First-principles data

Pd [Fm-3m], one argon atom captured by a single vacancy, vacancies in equilibrium, under 1 bar of Ar, if no compound forms by r²SCAN (remark: not checked against measurements; run without spin, though r2SCAN would give the crystal moments) => log10 of the argon solubility (atoms per host atom) at 100 °C -69.1, log10 of the argon solubility (atoms per host atom) at 400 °C -41.2, log10 of the argon solubility (atoms per host atom) at 800 °C -28.2
β-Si3N4(10-10) with 4.5 NH2 and 4.5 NH per nm², those unreacted N-H bonds that were held in place (14 per cell) around the step N-H* + SiMe3(NMe2) → N-SiMe3* + HNMe2, 1.3 nm² cell by finite-field PBEsol (remark: not checked against measurements; each bond is taken as a local mode) => total infrared stretching intensity before the reaction step, polarised perpendicular to the surface 24 km/mol
beta-Ga2O3, point defect Mo_Ga, charge +1, spin 1, on the Ga site with 6 O at a mean 2.00 Å, about C1 symmetry, nucleus: Ga with 6 O at 1.92 to 2.12 Å, 3.12 Å from the atom with the most spin by DD-PBE0 on HSE06 geometries (remark: the isotropic part lacks core polarization) => A_iso(⁶⁹Ga) 63.7 MHz, Ga-69 dipolar hyperfine constant A_dip (A∥ = A_iso + 2A_dip) 1.39 MHz
alpha-Al2O3 [R-3c], N on O's site next to Zr on Al's site, charge +1, spin 1/2, about C1 symmetry, nucleus: O with 4 Al at 1.85 to 2.02 Å, 2.62 Å from the atom with the most spin by DD-PBE0 on HSE06 geometries => Fermi contact hyperfine coupling a_iso of ¹⁷O -16.4 MHz, axial component of the ¹⁷O hyperfine tensor, (A∥ − A_iso)/2 -7.34 MHz, electric quadrupole interaction constant eQV_zz/h of O-17 2.31 MHz, local spin population from Voronoi analysis 0.041 electrons
SiH4 adsorbed on Ru/Si-terminated CsCl-type RuSi(110) precovered with 3.1 PF3 per nm², 0.97 nm² cell by RPBE//rev-vdW-DF2 (remark: the same calculation in rev-vdW-DF2 missed its lab check on clean surfaces; an adsorbed state may be short-lived; it may split as it lands) => weakening of adsorption relative to the clean surface (positive if weaker) 0.50 eV
Rh(hfac)(CO)2* → Rh(CF3C(O)CC(CF3)O)(CO)2* + H* on Rh(111) with 5.7 CO nm⁻² preadsorbed, 1.57 nm² cell, hfac: hexafluoroacetylacetonate by harmonic transition-state theory on rev-vdW-DF2 (remark: this method missed its lab check on clean surfaces' barriers; the barrier may be too high, as the path starts above the reactants' lowest state; may be too fast, as any rise to the separated fragments isn't counted) => log10(k1/s⁻¹), forward step, T = 200 °C 0.5, log10(k1/s⁻¹), forward step, T = 300 °C 2.9, log10(k1/s⁻¹), forward step, T = 400 °C 4.5, log10 of the unblocked reaction probability per gas-surface encounter at 300 °C (no blocking by the layer) 0.0
bare C54-TiSi2(001), Cl atom (bonded to W, and to Ti of the surface; one of 4 alike) of intact adsorbed WCl5, coverage 0.64 per nm² by r2SCAN+rVV10 (remark: the thin slab distorts; the surface is metastable, as it has a lower form; at best metastable, as a reacted form is lower) => r(Cl-W) 2.62 Å, Cl–Ti(surf) bond length 2.64 Å, Δz above the uppermost heavy atom of the adsorbate-free surface 2.3 Å
cubic Y2O3 [Ia-3], (Si_Y + V_O) complex, charge +1, C1 symmetry, local vibrational mode: the 3rd highest of 3, mainly a stretch of O-Si by RPBE at r2SCAN's lattice (remark: its lab check passed, but had no case like this; may lie within the host's longitudinal optical band) => harmonic frequency 636 cm⁻¹